Rh$_{6}$HfSb (P4/mmm, No. 123); r2SCAN meta-GGA; bulk modulus B$_{0}$ 233 GPa
C8HF7N2 (P32); r2SCAN+rVV10; average electron effective mass 11.00 m_e
Pd15Zn4Sb (P4/mmm); r2SCAN meta-GGA; imaginary dielectric function ε$_{2}$ (interband only) at 0.5 eV 138; imaginary dielectric function ε$_{2}$ (interband only) at 0.75 eV 68; imaginary dielectric function ε$_{2}$ (interband only) at 1 eV 39; imaginary dielectric function ε$_{2}$ (interband only) at 1.25 eV 27; imaginary dielectric function ε$_{2}$ (interband only) at 1.5 eV 23; imaginary dielectric function ε$_{2}$ (interband only) at 2 eV 21
Li2GaH5 (I41/amd); r2SCAN meta-GGA; electron mass m* in the basal (ab) plane 0.55 m_e; electron mass parallel to the c-axis 0.80 m_e
PtFe$_{2}$W (I$\bar{4}$m2, No. 119); r2SCAN meta-GGA; ρλ along the worst axis 17.0 ×10⁻¹⁶ Ω m²; current spin polarisation P -38 %
K$_{2}$B$_{12}$F$_{12}$·4H$_{2}$O (P$\bar{1}$, No. 2); r2SCAN meta-GGA; electron density-of-states effective mass 0.79 m_e; effective density of states for electrons at T = 300 K 1.8e+19 per cm³; energy of the next conduction band above the lowest one 0.47 eV; DOS effective mass m*$_{DOS}$ (holes) 25 m_e; VB effective density of states at 300 K 3.1e+21 per cm³; valence-band separation E$_{v1}$ − E$_{v2}$ 0.01 eV
PuGaF$_{6}$ (R$\bar{3}$m, No. 166); r2SCAN meta-GGA; J$_{s}$ 0.40 T
ZnAuCu$_{2}$ (Pmm2, No. 25); r2SCAN meta-GGA; computed band-gap energy (incl. SOC) 0.00 eV
PdCs$_{3}$S$_{2}$ (R$\bar{3}$c, No. 167); r2SCAN+rVV10; volume 38.8 Å^3/atom
MnKPO$_{3}$F$_{3}$ (P2$_{1}$/c, No. 14); r2SCAN+U; ΔH$_{f}$ -2.72 eV/atom
Pt$_{3}$RhLa$_{2}$Si$_{4}$ (P$\bar{4}$m2, No. 115); r2SCAN meta-GGA; volume 18.0 Å^3/atom
SnAlV$_{4}$ (P4/mmm, No. 123); r2SCAN meta-GGA; bare Drude plasma energy 2.05 eV; minimum Drude plasma frequency over polarization directions 0.92 eV; lowest plasmon excitation energy 18.41 eV; absorptance averaged over the solar spectrum in the opaque limit 47 %; luminous transmittance T$_{lum}$ for a 10 nm thin film 16 %; width of the hyperbolic region 0.00 eV